CrSiO3 (Pmma), spins 120° spiral; HSE; calculated band gap 3.45 eV
Hg₃STe₂ (No. 156), keeping the Cd₃STe₂ lattice; HSE; calculated band gap 0.00 eV
hexagonal delafossite CuScO₂; CAM-B3LYP; calculated band gap 6.93 eV; vs experiment: CuScO2 (phase not stated): optical gap = 3.3 eV
MoV₂S₆ (No. 2), keeping the V₂MoSe₆ lattice; r2SCAN+rVV10; calculated band gap 0.00 eV
Hg4SrAs2 (R-3m); WC; calculated band gap 0.00 eV
Ni₆Pd₂Co (No. 12); MS-B86bl; calculated band gap 0.00 eV
Pb₅Se₆ (No. 12), keeping the Sn₅Se₆ lattice; HSE; calculated band gap 0.00 eV
SrPbMo2O8 (I-4), +1.6% uniaxial strain along [001]; HSE; calculated band gap 4.42 eV